DFT results

Task: estimate the r2SCAN + spin-orbit coupling result for holes in LaP₇ (space group #14) (remark: The undoped crystal's own electrons and holes change the coefficient by 10 μV/K or more up to 10¹⁹ per cm³ at 900 K, and the second set's often at heavier doping and lower temperature too. Those values hang on the gap, and on giving electrons and holes the same relaxation time. r2SCAN usually makes a gap too narrow. HSE06 gives these bands a gap of 1.43 eV).
Answer: thermoelectric power (TEP) at 600 K with doping of 1e+18 per cubic centimetre 723 uV/K, thermoelectric power (TEP) at 600 K with doping of 1e+19 per cubic centimetre 525 uV/K, thermoelectric power (TEP) at 600 K with doping of 1e+20 per cubic centimetre 328 uV/K and thermoelectric power (TEP) at 600 K with doping of 1e+21 per cubic centimetre 134 uV/K

Task: estimate the r2SCAN + spin-orbit coupling result for CaZnSbF (space group P4/nmm) (remark: The undoped crystal's own electrons and holes change the coefficient by 10 μV/K or more up to 10¹⁹ per cm³ at 600 K and up to 10¹⁹ at 900 K, and the second set's often at heavier doping and lower temperature too. Those values, of which some even have their sign reversed, hang on the gap, and on giving electrons and holes the same relaxation time. r2SCAN usually makes a gap too narrow. HSE06 gives these bands a gap of 0.76 eV).
Answer: thermoelectric power of the undoped crystal at room temperature -228 uV/K, thermoelectric power of the undoped crystal at 600 K -112 uV/K and thermoelectric power of the undoped crystal at 900 K -54 uV/K

Task: estimate the r2SCAN result for Y₄MnOSe₆ (space group #186) (remark: without LO-TO splitting).
Answer: ω_max(Γ) 398 cm-1

Task: estimate the HSE06 + spin-orbit coupling result for Cu2CdGeTe3Se (space group Cm).
Answer: lowest principal conductivity over scattering time at room temperature without doping 2.7e-05 ×10¹⁸ per Ω m s, lowest principal conductivity over scattering time at 600 K without doping 0.014 ×10¹⁸ per Ω m s and lowest principal conductivity over scattering time at 900 K without doping 0.16 ×10¹⁸ per Ω m s

Q: What does r2SCAN give for Ge?
A: The total intensity of the IR-active modes is 0.00 km/mol.

Q: What does r2SCAN+rVV10 give for AgInTeS (space group #9)?
A: The Ag phonon band center is 73 cm-1, the In phonon band center is 118 cm-1, the Te phonon band center is 109 cm-1 and the S phonon band center is 244 cm-1.

Q: What does HSE06 give for Cs₃In₂Br₉ (space group #194)?
A: The electronic part of the relative permittivity (ε_el) is 3.24, the refr. index is 1.80, the optical anisotropy Δn is 0.018, the electronic zero-frequency reflectivity R(0) is 0.082 and the electronic polarisability is 49.6 Å³ per formula unit.

Task: estimate the r2SCAN+rVV10 result for MgSe (space group #160) (for T = 300 K).
Answer: phonon thermal conductivity along the a axis 20 W/mK, phonon thermal conductivity along b 20 W/mK and lattice thermal conductivity along [001] 19 W/mK